BaIrF6 (R-3) by HSE06 → position of the strongest Raman peak (HSE06) 632 cm^-1, Raman scattering efficiency of the strongest peak above 50 cm⁻¹ (HSE06) 84.8 10⁻⁹ per cm and steradian, total Raman scattering efficiency above 50 cm⁻¹ (HSE06, LO modes excluded) 224.4 10⁻⁹ per cm and steradian, integrated intensity of the strongest Raman mode normalized to the total spectral area, calculated with HSE06 38 %, highest Γ-point phonon frequency without LO–TO splitting (HSE06) 632 cm^-1
BaZnPF (P4/nmm) by HSE06 (remark: with a line 85% as strong at 225 cm⁻¹) → position of the strongest Raman peak (HSE06) 200 cm^-1
LiBaIrF6 (P2_1/c) by HSE06 → position of the strongest Raman peak (HSE06) 586 cm^-1, Raman scattering efficiency of the strongest peak above 50 cm⁻¹ (HSE06) 21.1 10⁻⁹ per cm and steradian, total Raman scattering efficiency above 50 cm⁻¹ (HSE06, LO modes excluded) 115.3 10⁻⁹ per cm and steradian, integrated intensity of the strongest Raman mode normalized to the total spectral area, calculated with HSE06 18 %, highest Γ-point phonon frequency without LO–TO splitting (HSE06) 609 cm^-1
Cu3PdO4 (Cmmm) by HSE06 (remark: with a line 93% as strong at 683 cm⁻¹) → position of the strongest Raman peak (HSE06) 343 cm^-1
CaNiO2 (R-3m) by HSE06 → position of the strongest Raman peak (HSE06) 355 cm^-1, Raman scattering efficiency of the strongest peak above 50 cm⁻¹ (HSE06) 23.4 10⁻⁹ per cm and steradian, total Raman scattering efficiency above 50 cm⁻¹ (HSE06, LO modes excluded) 26.5 10⁻⁹ per cm and steradian, integrated intensity of the strongest Raman mode normalized to the total spectral area, calculated with HSE06 88 %, highest Γ-point phonon frequency without LO–TO splitting (HSE06) 524 cm^-1
KCaH3 (Pnma) by HSE06 → position of the strongest Raman peak (HSE06) 346 cm^-1, Raman scattering efficiency of the strongest peak above 50 cm⁻¹ (HSE06) 2.1 10⁻⁹ per cm and steradian, total Raman scattering efficiency above 50 cm⁻¹ (HSE06, LO modes excluded) 5.8 10⁻⁹ per cm and steradian, integrated intensity of the strongest Raman mode normalized to the total spectral area, calculated with HSE06 36 %, highest Γ-point phonon frequency without LO–TO splitting (HSE06) 1306 cm^-1